First-principles data

r2SCAN run on monoclinic Zr₂FeNi₆ [C2/m] finished: shear modulus = 73 GPa, Young's modulus = 193 GPa